Ag4Hf2Se5S (space group Pm) by r²SCAN → photon energy at which the absorption coefficient reaches 10 μm⁻¹ 1.994 eV, reflectance at 589 nm 32.52 %, refractive index at a wavelength of 589 nm 3.538, extinction coefficient κ (λ = 589 nm) 0.615, refractive index at a wavelength of 193 nm 1.961, extinction coefficient κ (λ = 193 nm) 1.544
Ba2 Bi1 Cd1 P1 (space group Cmc21) by HSE06 → photon energy at which the absorption coefficient reaches 10 μm⁻¹ 1.938 eV, reflectance at 589 nm 41.30 %, refractive index at a wavelength of 589 nm 4.434, extinction coefficient κ (λ = 589 nm) 0.827, refractive index at a wavelength of 193 nm 1.196, extinction coefficient κ (λ = 193 nm) 1.887
Al8 As1 N2 P3 Sb2 (space group C2) by GW (G0W0@HSE06) → photon energy at which the absorption coefficient reaches 10 μm⁻¹ 2.837 eV, reflectance at 589 nm 27.74 %, refractive index at a wavelength of 589 nm 3.226, extinction coefficient κ (λ = 589 nm) 0.001, refractive index at a wavelength of 193 nm 2.054, extinction coefficient κ (λ = 193 nm) 2.646
chalcostibite copper antimony disulfide (space group Pnma) by r²SCAN+D3(BJ) → photon energy at which the absorption coefficient reaches 10 μm⁻¹ 1.773 eV, reflectance at 589 nm 44.95 %, refractive index at a wavelength of 589 nm 4.579, extinction coefficient κ (λ = 589 nm) 1.465, refractive index at a wavelength of 193 nm 1.754, extinction coefficient κ (λ = 193 nm) 2.053
Ba2Lu2O5 (space group C2/m) by HSE06 → photon energy at which the absorption coefficient reaches 10 μm⁻¹ 5.605 eV, reflectance at 589 nm 10.15 %, refractive index at a wavelength of 589 nm 1.935, extinction coefficient κ (λ = 589 nm) 0.000, refractive index at a wavelength of 193 nm 2.481, extinction coefficient κ (λ = 193 nm) 0.472
Ga1 O6 Sc1 Y2 (space group R-3) by r²SCAN → photon energy at which the absorption coefficient reaches 10 μm⁻¹ 5.713 eV, reflectance at 589 nm 12.44 %, refractive index at a wavelength of 589 nm 2.090, extinction coefficient κ (λ = 589 nm) 0.000, refractive index at a wavelength of 193 nm 2.842, extinction coefficient κ (λ = 193 nm) 0.790
Cd1 I3 (space group C2), biaxially strained by +2.4% in the (100) plane by GGA-PBEsol → photon energy at which the absorption coefficient reaches 10 μm⁻¹ 2.182 eV, reflectance at 589 nm 29.34 %, refractive index at a wavelength of 589 nm 3.344, extinction coefficient κ (λ = 589 nm) 0.243, refractive index at a wavelength of 193 nm 2.151, extinction coefficient κ (λ = 193 nm) 1.175
MgSnF6 (space group P-31c) by r²SCAN → photon energy at which the absorption coefficient reaches 10 μm⁻¹ 6.905 eV, reflectance at 589 nm 3.071 %, refractive index at a wavelength of 589 nm 1.425, extinction coefficient κ (λ = 589 nm) 0.000, refractive index at a wavelength of 193 nm 1.644, extinction coefficient κ (λ = 193 nm) 0.081
Mg1 P2 Pb1 (space group I-42d) by GAM → photon energy at which the absorption coefficient reaches 10 μm⁻¹ 1.464 eV, reflectance at 589 nm 35.07 %, refractive index at a wavelength of 589 nm 3.151, extinction coefficient κ (λ = 589 nm) 1.477, refractive index at a wavelength of 193 nm 1.525, extinction coefficient κ (λ = 193 nm) 2.151
F1 Lu1 O3 Se1 (space group P-1) by HSE06 → photon energy at which the absorption coefficient reaches 10 μm⁻¹ 5.906 eV, reflectance at 589 nm 8.380 %, refractive index at a wavelength of 589 nm 1.815, extinction coefficient κ (λ = 589 nm) 0.000, refractive index at a wavelength of 193 nm 2.232, extinction coefficient κ (λ = 193 nm) 0.503
As1 S3 Si1 (space group C2/m) by HSE06 → photon energy at which the absorption coefficient reaches 10 μm⁻¹ 2.833 eV, reflectance at 589 nm 27.84 %, refractive index at a wavelength of 589 nm 3.235, extinction coefficient κ (λ = 589 nm) 0.000, refractive index at a wavelength of 193 nm 1.702, extinction coefficient κ (λ = 193 nm) 1.284
Ba2 Bi1 O9 Pb2 Sc1 (space group Cmmm) by HSE06 → photon energy at which the absorption coefficient reaches 10 μm⁻¹ 3.224 eV, reflectance at 589 nm 18.55 %, refractive index at a wavelength of 589 nm 2.513, extinction coefficient κ (λ = 589 nm) 0.001, refractive index at a wavelength of 193 nm 1.901, extinction coefficient κ (λ = 193 nm) 1.228
K2NiF4-type Ca2GeO4 (space group I4/mmm), +0.75% biaxial strain in the (100) plane by GGA-PBEsol → photon energy at which the absorption coefficient reaches 10 μm⁻¹ 4.614 eV, reflectance at 589 nm 12.35 %, refractive index at a wavelength of 589 nm 2.083, extinction coefficient κ (λ = 589 nm) 0.000, refractive index at a wavelength of 193 nm 2.435, extinction coefficient κ (λ = 193 nm) 0.985
H4MnO2F2 (space group C2/m), on the lattice of H4CuO2F2 by MS-PBEl → photon energy at which the absorption coefficient reaches 10 μm⁻¹ 7.083 eV, reflectance at 589 nm 4.559 %, refractive index at a wavelength of 589 nm 1.543, extinction coefficient κ (λ = 589 nm) 0.000, refractive index at a wavelength of 193 nm 1.728, extinction coefficient κ (λ = 193 nm) 0.079
Hf1 I2 O1 (space group R3m), at a pressure of 1 GPa by rev-vdW-DF2 → photon energy at which the absorption coefficient reaches 10 μm⁻¹ 2.556 eV, reflectance at 589 nm 28.82 %, refractive index at a wavelength of 589 nm 3.312, extinction coefficient κ (λ = 589 nm) 0.137, refractive index at a wavelength of 193 nm 1.976, extinction coefficient κ (λ = 193 nm) 1.568
potassium hexabromostannate (space group I4/m) by GGA-PBEsol → photon energy at which the absorption coefficient reaches 10 μm⁻¹ 2.429 eV, reflectance at 589 nm 16.50 %, refractive index at a wavelength of 589 nm 2.333, extinction coefficient κ (λ = 589 nm) 0.260, refractive index at a wavelength of 193 nm 2.153, extinction coefficient κ (λ = 193 nm) 1.214
CuSc2AlO5 (space group P3m1) by rev-vdW-DF2 → photon energy at which the absorption coefficient reaches 10 μm⁻¹ 3.178 eV, reflectance at 589 nm 14.73 %, refractive index at a wavelength of 589 nm 2.229, extinction coefficient κ (λ = 589 nm) 0.172, refractive index at a wavelength of 193 nm 2.380, extinction coefficient κ (λ = 193 nm) 0.858
Cs2 Pb1 S4 Zn2 (space group C2/m), biaxially strained by +1.6% in the (001) plane by HSE06 → photon energy at which the absorption coefficient reaches 10 μm⁻¹ 3.703 eV, reflectance at 589 nm 17.15 %, refractive index at a wavelength of 589 nm 2.414, extinction coefficient κ (λ = 589 nm) 0.000, refractive index at a wavelength of 193 nm 1.791, extinction coefficient κ (λ = 193 nm) 1.410
Bi2 Mg1 O6 (space group P42/mnm), (001) plane strained biaxially by +2%, remaining dimensions unchanged by HSE06 → photon energy at which the absorption coefficient reaches 10 μm⁻¹ 2.764 eV, reflectance at 589 nm 17.58 %, refractive index at a wavelength of 589 nm 2.409, extinction coefficient κ (λ = 589 nm) 0.265, refractive index at a wavelength of 193 nm 1.763, extinction coefficient κ (λ = 193 nm) 0.781
Ge2 Hg1 Mg1 P4 (space group I-4), -2.4% [001] uniaxial strain by LAK → photon energy at which the absorption coefficient reaches 10 μm⁻¹ 2.465 eV, reflectance at 589 nm 32.89 %, refractive index at a wavelength of 589 nm 3.684, extinction coefficient κ (λ = 589 nm) 0.136, refractive index at a wavelength of 193 nm 1.758, extinction coefficient κ (λ = 193 nm) 2.399
Ge1 O3 Si1 (space group Pm-3m), at the lattice parameters of GeTiO3 by TM → photon energy at which the absorption coefficient reaches 10 μm⁻¹ 3.052 eV, reflectance at 589 nm 24.76 %, refractive index at a wavelength of 589 nm 2.981, extinction coefficient κ (λ = 589 nm) 0.003, refractive index at a wavelength of 193 nm 1.165, extinction coefficient κ (λ = 193 nm) 2.286
Ge2 Hf1 O8 Zr1 (space group P-42m) by mBJ → photon energy at which the absorption coefficient reaches 10 μm⁻¹ 5.254 eV, reflectance at 589 nm 12.23 %, refractive index at a wavelength of 589 nm 2.075, extinction coefficient κ (λ = 589 nm) 0.000, refractive index at a wavelength of 193 nm 2.620, extinction coefficient κ (λ = 193 nm) 0.478
cadmium metastannate (space group R-3c), biaxially strained by -1% in the (0001) plane by r²SCAN → photon energy at which the absorption coefficient reaches 10 μm⁻¹ 3.477 eV, reflectance at 589 nm 14.23 %, refractive index at a wavelength of 589 nm 2.211, extinction coefficient κ (λ = 589 nm) 0.013, refractive index at a wavelength of 193 nm 2.342, extinction coefficient κ (λ = 193 nm) 0.671
Ge1 Si1 (space group P-4m2), biaxially strained by +1% in the (100) plane by HSE06 → photon energy at which the absorption coefficient reaches 10 μm⁻¹ 2.687 eV, reflectance at 589 nm 34.68 %, refractive index at a wavelength of 589 nm 3.865, extinction coefficient κ (λ = 589 nm) 0.032, refractive index at a wavelength of 193 nm 1.111, extinction coefficient κ (λ = 193 nm) 2.939
TlAlPo2 (space group I4/mcm), +3% biaxial strain in the (001) plane by r²SCAN → photon energy at which the absorption coefficient reaches 10 μm⁻¹ 1.740 eV, reflectance at 589 nm 37.69 %, refractive index at a wavelength of 589 nm 4.042, extinction coefficient κ (λ = 589 nm) 0.724, refractive index at a wavelength of 193 nm 1.174, extinction coefficient κ (λ = 193 nm) 2.226
PbFCl-type yttrium fluorosulfide by HSE06 → photon energy at which the absorption coefficient reaches 10 μm⁻¹ 4.027 eV, reflectance at 589 nm 18.90 %, refractive index at a wavelength of 589 nm 2.538, extinction coefficient κ (λ = 589 nm) 0.001, refractive index at a wavelength of 193 nm 3.315, extinction coefficient κ (λ = 193 nm) 1.445
LiCa2AgCl6 (space group R3) by N12 → photon energy at which the absorption coefficient reaches 10 μm⁻¹ 5.309 eV, reflectance at 589 nm 8.761 %, refractive index at a wavelength of 589 nm 1.841, extinction coefficient κ (λ = 589 nm) 0.000, refractive index at a wavelength of 193 nm 2.421, extinction coefficient κ (λ = 193 nm) 0.550
germanium tetrafluoride (space group I-43m) by LDA → photon energy at which the absorption coefficient reaches 10 μm⁻¹ 5.512 eV, reflectance at 589 nm 4.252 %, refractive index at a wavelength of 589 nm 1.520, extinction coefficient κ (λ = 589 nm) 0.000, refractive index at a wavelength of 193 nm 1.706, extinction coefficient κ (λ = 193 nm) 0.319
Mg3ZnSTe3 (space group R3m) by HSE06 → photon energy at which the absorption coefficient reaches 10 μm⁻¹ 3.681 eV, reflectance at 589 nm 18.30 %, refractive index at a wavelength of 589 nm 2.496, extinction coefficient κ (λ = 589 nm) 0.001, refractive index at a wavelength of 193 nm 2.024, extinction coefficient κ (λ = 193 nm) 1.937
SrZrTeO6 (space group P312), at 9 GPa by TPSS → photon energy at which the absorption coefficient reaches 10 μm⁻¹ 4.235 eV, reflectance at 589 nm 11.68 %, refractive index at a wavelength of 589 nm 2.038, extinction coefficient κ (λ = 589 nm) 0.000, refractive index at a wavelength of 193 nm 2.293, extinction coefficient κ (λ = 193 nm) 0.600
Au2 Cd1 S3 Se1 Si1 (space group Cm) by mBJ → photon energy at which the absorption coefficient reaches 10 μm⁻¹ 2.969 eV, reflectance at 589 nm 22.64 %, refractive index at a wavelength of 589 nm 2.815, extinction coefficient κ (λ = 589 nm) 0.034, refractive index at a wavelength of 193 nm 2.244, extinction coefficient κ (λ = 193 nm) 1.489
Al2B6N5P3 (space group P3m1), +1% uniaxial strain along [1-100] by r²SCAN → photon energy at which the absorption coefficient reaches 10 μm⁻¹ 3.715 eV, reflectance at 589 nm 21.30 %, refractive index at a wavelength of 589 nm 2.714, extinction coefficient κ (λ = 589 nm) 0.021, refractive index at a wavelength of 193 nm 3.107, extinction coefficient κ (λ = 193 nm) 1.347